{"compound": "Si3N4 on the polar faces of GaN", "system": "Si atom (bonded to 3 N at 1.75 to 1.77 Å and 1 Si at 2.42 Å; 1.8 Å from the defect's centre; 2.2 Å into the amorphous Si3N4 from the interface at the Ga face (0001) of GaN) at an N vacancy (charge -1; 1.5 Å into the amorphous Si3N4 from the interface at the Ga face (0001) of GaN) in a stack", "method": "HSE06 ΔSCF", "remark": "atoms' shifts narrowly missed their lab check; one small model of the interface; a bond of the stack has broken; the frozen core made Si's shifts 12% too large in test molecules", "core-level Si 2p binding-energy shift (relative to the same atom without the defect) [eV]": -1.31}